Calculated properties

PET-OMat-S (machine-learned potential) gives Pd3Ni7 [P-6m2, #187] a bulk modulus of 186 GPa.
PET-MAD-S 1.6 (machine-learned potential) gives Ag5Pd3 [C2/m] a bulk modulus of 112 GPa.
PET-OMAD-S (machine-learned potential) predicts that Ca2Rh2SnSiN2 [P21/m, #11] has a bulk modulus of 93 GPa.
PET-OMat-S (machine-learned potential) predicts that Pd3NiGa4 [R3, #146] has a bulk modulus of 132 GPa.
SG4 gives RbCd4P2As [R-3m] a bulk modulus of 43 GPa.
MACE-MPA-0 (machine-learned potential) predicts that Ta2WAl [P4/mmm, #123] has a bulk modulus of 209 GPa.
PET-MAD-S 1.6 (machine-learned potential) gives Cs2K2Mg4Sb3As [I4mm, #107] a bulk modulus of 20 GPa.
r²SCAN predicts that CaAgCu4 [I-4m2] has a bulk modulus of 100 GPa.